DFT results

## TiAlBr6 [R-3, No. 148]
r2SCAN-L results
remark: doubtful: it includes the strain energy of another functional's geometry
heat of formation: -1.29 eV per atom

## Sc3Sb2Te [C2/c, No. 15]
MACE-MPA-0 (machine-learned potential) results
heat of formation: -1.04 eV per atom

## La2Pt6Zn [P-3m1, No. 164]
r2SCAN results
heat of formation: -0.98 eV per atom

## Ba3SrO3 [R3m, No. 160]
r2SCAN results
heat of formation: -2.32 eV per atom

## Zr8Pd5Pt3Sn2Ge2Si4 [Cm]
HSE06 results
heat of formation: -1.03 eV per atom

## Mo2ReSSe5 [Cm, No. 8]
rVV10 results
heat of formation: -0.47 eV per atom

## Y4CN [Imma, No. 74]
r2SCAN+rVV10+SOC results
remark: doubtful: it includes the strain energy of another functional's geometry
heat of formation: -0.89 eV per atom

## weissbergite (TlSbS2) [P-1, No. 2]
HSE06 results
heat of formation: -0.37 eV per atom

## CdO [Pm-3n, No. 223]
MACE-MPA-0 (machine-learned potential) results
heat of formation: -1.10 eV per atom
experiment: CdO (fcc, Fm-3m): formation enthalpy -258.2 kJ/mol (298 K)

## Sr3Pd6Sn3As2P [Fmm2, No. 42]
PET-MAD-S 1.6 (machine-learned potential) results
heat of formation: -0.80 eV per atom

## La6ZnBi2 [P-62m, No. 189]
LDA results
remark: doubtful: it includes the strain energy of another functional's geometry
heat of formation: -0.55 eV per atom

## Ga7N4P3 [R3m, No. 160]
BEEF-vdW results
heat of formation: -0.20 eV per atom

## YMo3WCu3O12 [R-3]
r2SCAN results
heat of formation: -1.84 eV per atom

## BaSrNiMoO6 [F-43m]
PBEsol results
heat of formation: -2.32 eV per atom

## Ni3Ag6In2 [C2/m, No. 12]
PBEsol results
heat of formation: 0.07 eV per atom

## Hf5Fe4Ga [P4/mmm, No. 123]
r2SCAN results
remark: doubtful
heat of formation: -0.19 eV per atom